Simulation summary

Compound & System & Functional & Remark & Common logarithm of the rate in s⁻¹ per empty site for crossing the barrier from the gas at 1 Torr and 25 °C & Common logarithm of the rate in s⁻¹ per empty site for crossing the barrier from the gas at 1 Torr and 250 °C & Common logarithm of the rate in s⁻¹ per empty site for crossing the barrier from the gas at 1 Torr and 600 °C & log10 of the rate constant in s⁻¹ for reaction from the adsorbed state at 25 °C & log10 of the rate constant in s⁻¹ for reaction from the adsorbed state at 250 °C \\
\hline
bare (0001) surface of α-quartz SiO$_{2}$, capped by siloxane (Si–O–Si) bridges & etch step (*O)3SiF + H2O(g) → (*O)2SiF(OH) + *OH (H2O breaking the Si-O back bond; once the site has reacted with 1 HF), simulation cell of 1.44 nm² & transition-state theory on HSE06-D3(BJ)//r2SCAN+rVV10 with a CCSD(T) cluster correction & r2SCAN+rVV10 missed its lab check on barriers & -19.1 & -10.0 & -5.1 & -13.0 & -2.7 \\